| crystal | space group | case | functional | remark | ballistic Landauer conductance [G₀] | Sharvin conductance per unit area [×10¹⁵ S/m²] | area-normalized ballistic conductance relative to bulk | electrical conductivity normalized to the bulk value for the same constant relaxation time |
|---|---|---|---|---|---|---|---|---|
| orthorhombic PdSi (palladium monosilicide) | Pnma, no. 62 | freestanding [010]-oriented nanowire, 0.99 nm in diameter,, periodic Pd₉Si₉ cell of 18 atoms, current parallel to the wire, at 300 K | r²SCAN | not checked against measurements | 4.40 | 0.442 | 0.899 | 0.614 |